First-principles data

Formula & Symmetry & Theory & E_form [eV atom⁻¹] & expt. \\
\hline
Cs2CrP2 & P-1 & HSE06+D3 & -0.37 & - \\
LiCoFeF6 & P321 & r2SCAN+U & -2.67 & - \\
Pd3CuSn8 & Pm-3m & r2SCAN meta-GGA & -0.23 & - \\
hexagonal cobalt(II) selenide & - & r2SCAN meta-GGA & -0.22 & formation enthalpy -14.6 kcal/mol (298 K) \\